First-principles data

- AuAgIn4 (space group P4/mmm), (101) surface, 7.6 Å film: HSE06 electronic density of states near the Fermi level (within about 0.2 eV) 0.418 states/eV per atom
- MnRh2In (space group No. 123), neutral In on the Rh site, (001) biaxial strain ε = -1%, 32-atom cell, relative to the pure elements: MACE-MPA-0 (machine-learned potential) defect formation energy 1.59 eV
- IrNi2Ge2Si (space group P4mm): OFR2 electronic density of states near the Fermi level (within about 0.4 eV) 0.541 states/eV per atom
- Ni6In2C (space group No. 123), N replacing C, 1-in-4 replacement: PBEsol+DMFT max. long-lived d moment (PM state) 0.159 Bohr magnetons, maximum short-time (τ = 0) d-shell moment 1.034 Bohr magnetons
- ScFeCo2C (space group No. 123), Al replacing Co, 1-in-12 replacement: r2SCAN (remark: doubtful) electronic density of states near the Fermi level (within about 0.4 eV) 0.470 states/eV per atom, spin polarisation near the Fermi level -9.47 %, M_tot per cell 8.65 Bohr magnetons, largest local magnetic moment (spin contribution) 1.784 Bohr magnetons
- Sr2Au3Al4Sb (space group No. 115), neutral vacant Sr site, supercell of 30 atoms: PBEsol average outward relaxation of the first-neighbor shell around the defect -0.088 angstrom, largest displacement magnitude among host-lattice atoms 1.443 angstrom
- SiP (silicon phosphide) (space group No. 160), two-dimensional crystal, number of layers: 2: HSE06+D3 mean NN distance 2.253 angstrom, z_max − z_min of the atomic positions 12.19 angstrom, average spacing between neighboring layers 7.828 angstrom
- Sr2MnBiO6 (space group No. 12): PBEsol ΔEf -2.10 eV per atom
- CuAsSe2 (space group Pna21): PBEsol compression modulus 41 GPa
- BeZnS2 (space group No. 8), (11-20)-oriented surface, slab thickness = 7.2 Å: PBEsol γ_surf 0.53 J m-2
- Zr3Pd3PtAs4 (space group No. 8): PBEsol ΔEf -0.75 eV per atom
- Sc4BiTe2Se (space group No. 10), Cl replacing Se, 1-in-4 replacement: PBEsol length of lattice vector a 7.057 angstrom, lattice constant b 4.047 angstrom, unit cell dimension c 7.070 angstrom, average nearest-neighbor distance at the 6-coordinate dopant site 2.921 angstrom, change in cell volume per atom 0.332 %